Simulation summary

* Ba2MoO3F4 (Cc): DFT-r2SCAN m_e* (DOS) 5.4 m_e, effective density of states for electrons at T = 300 K 3.2e+20 per cm³, spacing of the two lowest CBs 0.08 eV, hole eff. mass 12 m_e, hole DOS effective mass 13 m_e, valence-band effective DOS at 300 K 1.2e+21 per cm³
* olivine NaYbGeO4: DFT-r2SCAN m_e* (DOS) 17 m_e, effective density of states for electrons at T = 300 K 1.7e+21 per cm³, energy of the next same-spin conduction band above the lowest conduction band 0.00 eV, separation between the spin-up and spin-down conduction band minima 2.93 eV, hole eff. mass 4.4 m_e, hole DOS effective mass 3.3 m_e
* Ba2Fe2OSe2F2 (I4/mmm, tetragonal): DFT-r2SCAN m_e* (DOS) 15 m_e, effective density of states for electrons at T = 300 K 1.4e+21 per cm³, energy of the next same-spin conduction band above the lowest conduction band 0.52 eV, hole eff. mass 6.6 m_e, hole DOS effective mass 7.5 m_e, valence-band effective DOS at 300 K 5.1e+20 per cm³
* KCuSe (Cmcm, orthorhombic): r²SCAN+rVV10 m_e* (DOS) 0.69 m_e, effective density of states for electrons at T = 300 K 1.4e+19 per cm³, spacing of the two lowest CBs 0.15 eV, hole eff. mass 0.61 m_e, hole DOS effective mass 2.0 m_e, valence-band effective DOS at 300 K 7.3e+19 per cm³
* Ra3CdTa2O9 (P-3m1, trigonal): DFT-r2SCAN m_e* (DOS) 1.7 m_e, effective density of states for electrons at T = 300 K 5.7e+19 per cm³, spacing of the two lowest CBs 0.16 eV, hole eff. mass 2.1 m_e, hole DOS effective mass 12 m_e, valence-band effective DOS at 300 K 1e+21 per cm³
* Ag5SbS4Br2 (Amm2, orthorhombic): DFT-r2SCAN m_e* (DOS) 0.23 m_e, effective density of states for electrons at T = 300 K 2.9e+18 per cm³, spacing of the two lowest CBs 1.81 eV, hole eff. mass 2.1 m_e, hole DOS effective mass 4.9 m_e, valence-band effective DOS at 300 K 2.7e+20 per cm³
* C24H22Cl2CoN6O2 (P-1, triclinic): r²SCAN+rVV10 m_e* (DOS) 8.7 m_e, effective density of states for electrons at T = 300 K 6.5e+20 per cm³, energy of the next same-spin conduction band above the lowest conduction band 0.48 eV, separation between the spin-up and spin-down conduction band minima 0.53 eV, hole DOS effective mass 13 m_e, valence-band effective DOS at 300 K 1.2e+21 per cm³
* PbTiO3 (Imma, orthorhombic): DFT-r2SCAN m_e* (DOS) 5.6 m_e, effective density of states for electrons at T = 300 K 3.4e+20 per cm³, spacing of the two lowest CBs 0.00 eV, hole eff. mass 0.53 m_e, hole DOS effective mass 1.2 m_e, valence-band effective DOS at 300 K 3.3e+19 per cm³